DFT results

* tetragonal γ-AlLiO2: DFT (r2SCAN) maximum directional lattice thermal conductivity at 300 K from the Boltzmann transport equation with r2SCAN 21.61 W/mK
* monoclinic Mg2N8Si5 (Cc): DFT (r2SCAN) maximum directional lattice thermal conductivity at 300 K from the Boltzmann transport equation with r2SCAN 11.72 W/mK
* orthorhombic HfO4Sn (Cmmm): DFT (r2SCAN) maximum directional lattice thermal conductivity at 300 K from the Boltzmann transport equation with r2SCAN 46.83 W/mK
* tetragonal BeS2Zn (I-42d), temperature: 300, grain: 250: DFT (r2SCAN) maximum directional lattice thermal conductivity at 300 K from the Boltzmann transport equation with r2SCAN 21.20 W/mK, Tr(κL)/3 of the isotopically pure material at 300 K (BTE, r2SCAN functional) 22.21 W/mK, relative weight of four-phonon processes in the scattering of heat-conducting phonons at 300 K (r2SCAN Boltzmann transport) 7.0 %, phonon mean free path at 50% cumulative lattice thermal conductivity at 300 K (BTE, r2SCAN) 243.1 nm, lattice thermal conductivity along the a axis at 300 K from the Boltzmann transport equation with r2SCAN 21.20 W/mK, r2SCAN lattice thermal conductivity κL in the b direction at 300 K from the phonon Boltzmann equation 21.20 W/mK
* CoNbSn half-Heusler: DFT (r2SCAN) maximum directional lattice thermal conductivity at 300 K from the Boltzmann transport equation with r2SCAN 22.62 W/mK
* tetragonal BeCdSe2 (I-42d), temperature: 300: DFT (r2SCAN) maximum directional lattice thermal conductivity at 300 K from the Boltzmann transport equation with r2SCAN 7.64 W/mK, Tr(κL)/3 of the isotopically pure material at 300 K (BTE, r2SCAN functional) 7.38 W/mK, relative weight of four-phonon processes in the scattering of heat-conducting phonons at 300 K (r2SCAN Boltzmann transport) 10.5 %, phonon mean free path at 50% cumulative lattice thermal conductivity at 300 K (BTE, r2SCAN) 161.4 nm, lattice thermal conductivity along the a axis at 300 K from the Boltzmann transport equation with r2SCAN 7.64 W/mK, r2SCAN lattice thermal conductivity κL in the b direction at 300 K from the phonon Boltzmann equation 7.64 W/mK
* GeTe2 (I-42d): r2SCAN+rVV10 maximum directional lattice thermal conductivity at 300 K from the Boltzmann transport equation with r2SCAN 1.77 W/mK
* Cu2HgSiS4 (Pmn21): r2SCAN+rVV10 maximum directional lattice thermal conductivity at 300 K from the Boltzmann transport equation with r2SCAN 1.76 W/mK